Computed values

1. ordered Sr₀.₅Ca₀.₅Mg₂AsP (Cmmm, no. 65): TPSS (remark: doubtful: the cell and its end members may not have kept one structure) excess enthalpy over a mechanical mixture of Cmmm SrMg₂AsP and Cmmm CaMg₂AsP 1.630 meV atom⁻¹